r²SCAN predicts that Fe1 Sb2 Ti5 (I4/mcm) has a density of states at the Fermi level of 0.92 per eV per atom.

r²SCAN predicts that Rh1 Sc6 Zn2 (Immm) has a density of states at the Fermi level of 0.73 per eV per atom.

r²SCAN predicts that Bi2 Pt1 Ti6 (P-62m) has a density of states at the Fermi level of 0.63 per eV per atom.

r²SCAN gives Ga5 Ir1 Sc3 (Amm2) a density of states at the Fermi level of 0.33 per eV per atom.

r²SCAN gives Mg2 Pd2 Y3 (Cmmm) a density of states at the Fermi level of 0.58 per eV per atom.

r²SCAN predicts that C1 In2 Nb2 Ti4 (I4/mmm) has a density of states at the Fermi level of 0.66 per eV per atom.

r²SCAN predicts that Cr4 Ni1 (Fmmm) has a density of states at the Fermi level of 0.56 per eV per atom.

r²SCAN gives Ca1 Mg1 Pd2 (P4/mmm) a density of states at the Fermi level of 0.30 per eV per atom.

r²SCAN gives Eu2 Pt3 Sn5 (Cmc2_1) a density of states at the Fermi level of 0.48 per eV per atom.

r²SCAN predicts that Pd9Au2In (P4/mmm) has a density of states at the Fermi level of 0.96 per eV per atom.

r²SCAN gives Ag2 As2 Pd3 (C2/m) a density of states at the Fermi level of 0.31 per eV per atom.

r²SCAN gives Co1 Fe5 Hf6 (Immm) a density of states at the Fermi level of 0.33 per eV per atom.

r²SCAN predicts that Co5 Hf6 (Immm) has a density of states at the Fermi level of 0.50 per eV per atom.

r²SCAN gives Ag2 Mg3 Y1 (P6_3/mmc) a density of states at the Fermi level of 0.64 per eV per atom.

r²SCAN predicts that Ag9 Sr3 Zn2 (Immm) has a density of states at the Fermi level of 0.35 per eV per atom.

r²SCAN predicts that Au2 Mg2 Sn1 (P4/mbm) has a density of states at the Fermi level of 0.27 per eV per atom.